Computed values

r²SCAN gives a Ga atom (bonded to 4 O and 1 H; to 4 O without the defect; 1.96 Å from the defect) at interstitial H (charge -1; as H on metal; nearest metals Ga at 1.6 Å, Ga at 2.0 Å, Ga at 2.9 Å, In at 3.0 Å and Zn at 3.3 Å) in amorphous phase of In-Ga-Zn-O with 1:3:6 cation stoichiometry (remark: not checked against measurements; a learned potential made the glass; usually not the lowest form at this charge; without the cell's charged background, about 0.2 eV higher per unit of positive charge; with the core hole its sign may differ) a ΔEB(Ga 1s, initial state) with respect to the pristine-film Ga average of 0.03 eV and an initial-state chemical shift of the Ga 1s XPS binding energy from the same atom's defect-free value of -0.05 eV.

r²SCAN predicts that a Ga atom (bonded to 4 O; 2.40 Å from the defect) at interstitial H (charge +1; as a hydroxyl; nearest metals Ga at 2.4 Å, In at 2.6 Å, Ga at 2.7 Å, Ga at 2.9 Å and Ga at 3.0 Å) in amorphous In-Ga oxide (In:Ga = 1:5) (remark: not checked against measurements; a learned potential made the glass; without the cell's charged background, about 0.2 eV higher per unit of positive charge; with the core hole its sign may differ) has a ΔEB(Ga 1s, initial state) with respect to the pristine-film Ga average of 0.40 eV and an initial-state chemical shift of the Ga 1s XPS binding energy from the same atom's defect-free value of 0.19 eV.

r²SCAN predicts that a Ga atom (bonded to 4 O; 2.21 Å from the defect) at an O vacancy with one H 2.0 Å away (charge -1; as H on metal; the missing O was bonded to 3 Ga; the metals nearest to the vacant site are Ga at 1.2 Å, Ga at 1.5 Å, Ga at 2.9 Å, Ga at 3.3 Å and Ga at 3.5 Å) in amorphous Ga-Zn-O with Ga:Zn = 5:1 (remark: not checked against measurements; a learned potential made the glass; metals trap two of the electrons; includes a lasting rearrangement of the glass; without the cell's charged background, about 0.2 eV higher per unit of positive charge; with the core hole its sign may differ) has a ΔEB(Ga 1s, initial state) with respect to the pristine-film Ga average of 0.35 eV and an initial-state chemical shift of the Ga 1s XPS binding energy from the same atom's defect-free value of 0.64 eV.

r²SCAN predicts that a Ga atom (bonded to 4 O; 3.74 Å from the defect) at an O vacancy (charge +2; the missing O was bonded to 3 Ga; nearest metals Ga at 1.6 Å, Ga at 2.5 Å, Ga at 2.7 Å, Ga at 3.2 Å and Ga at 3.3 Å) in Ga2O3 (amorphous) (remark: not checked against measurements; a learned potential made the glass; without the cell's charged background, about 0.2 eV higher per unit of positive charge; with the core hole its sign may differ) has a ΔEB(Ga 1s, initial state) with respect to the pristine-film Ga average of 0.30 eV and an initial-state chemical shift of the Ga 1s XPS binding energy from the same atom's defect-free value of 0.30 eV.

r²SCAN predicts that a Ga atom (bonded to 4 O; 3.81 Å from the defect) at an O vacancy holding one H (charge -1; as H on metal; the missing O was bonded to 1 In, 2 Ga and 1 Zn; nearest metals In at 1.6 Å, Ga at 2.0 Å, Ga at 2.1 Å, Zn at 2.7 Å and Ga at 3.5 Å) in amorphous phase of In-Ga-Zn-O with 2:3:1 cation stoichiometry (remark: not checked against measurements; a learned potential made the glass; it may ionize in a larger cell; metals trap two of the electrons, and in HSE06 such forms are almost never as stable as charge +1; without the cell's charged background, about 0.2 eV higher per unit of positive charge; with the core hole its sign may differ) has a ΔEB(Ga 1s, initial state) with respect to the pristine-film Ga average of 0.35 eV and an initial-state chemical shift of the Ga 1s XPS binding energy from the same atom's defect-free value of -0.20 eV.

r²SCAN gives a Ga atom (bonded to 5 O; 3.50 Å from the defect) at an O vacancy (charge 0; the missing O was bonded to 1 Ga and 3 Zn; nearest metals Zn at 1.6 Å, Zn at 1.6 Å, Zn at 1.9 Å, Ga at 2.2 Å and Ga at 3.2 Å) in amorphous Ga-Zn-O with Ga:Zn = 1:1 (remark: not checked against measurements; a learned potential made the glass; with the core hole its sign may differ) a ΔEB(Ga 1s, initial state) with respect to the pristine-film Ga average of 0.09 eV and an initial-state chemical shift of the Ga 1s XPS binding energy from the same atom's defect-free value of 0.11 eV.

r²SCAN predicts that a Ga atom (bonded to 5 O; to 4 O without the defect; 3.36 Å from the defect) at interstitial H (charge -1; as a hydroxyl; nearest metals Zn at 2.5 Å, In at 2.6 Å, In at 2.8 Å, In at 2.9 Å and In at 3.3 Å) in amorphous In-Ga-Zn oxide (In:Ga:Zn = 10:1:1) (remark: not checked against measurements; a learned potential made the glass; it may ionize in a larger cell; metals trap two of the electrons, and in HSE06 such forms are almost never as stable as charge +1; without the cell's charged background, about 0.2 eV higher per unit of positive charge; with the core hole its sign may differ) has a ΔEB(Ga 1s, initial state) with respect to the pristine-film Ga average of -0.02 eV and an initial-state chemical shift of the Ga 1s XPS binding energy from the same atom's defect-free value of 0.26 eV.

r²SCAN gives a Ga atom (bonded to 5 O; 3.60 Å from the defect) at interstitial H (charge -1; as H on metal; nearest metals Zn at 1.6 Å, Zn at 1.7 Å, Zn at 2.3 Å, Zn at 2.5 Å and Ga at 2.9 Å) in amorphous Ga-Zn-O with Ga:Zn = 1:2 (remark: not checked against measurements; a learned potential made the glass; usually not the lowest form at this charge; without the cell's charged background, about 0.2 eV higher per unit of positive charge; with the core hole its sign may differ) a ΔEB(Ga 1s, initial state) with respect to the pristine-film Ga average of -0.12 eV and an initial-state chemical shift of the Ga 1s XPS binding energy from the same atom's defect-free value of -0.02 eV.